Simulation summary

Q: What does DD-PBE0 on HSE06 geometries give for Pt on Ti's site in tetragonal SrTiO3 in I4/mcm (charge -1, spin 1/2, about C1 symmetry, nucleus: Pt with 6 O at 2.00 to 2.17 Å, part of the defect and with the most spin) (remark: transition-metal guests' couplings missed their lab check; some of the distortion may be the host's own; the orbital term is left out, and may be large)?
A: The b(¹⁹⁵Pt) (A∥ = a_iso + 2b) is 248 MHz.